| crystal | space group | theory | result |
|---|---|---|---|
| ThCaK2O4 | P2/m | r2SCAN shifted to the HSE06 gap | principal index of refraction at λ = 589 nm with vibration direction 35° from c 1.77; refractive index at 589 nm for light polarized along b 1.83; refractive index at 589 nm in a direction 17° from the a axis 1.85 |
| TiY2Li3S6 | C2/m | r2SCAN | electron effective mass along an axis tilted 15 degrees from [10−1] 0.70 m_e; electron effective mass along an axis tilted 16 degrees from [101] 1.3 m_e; electron mass parallel to the b-axis 1.3 m_e |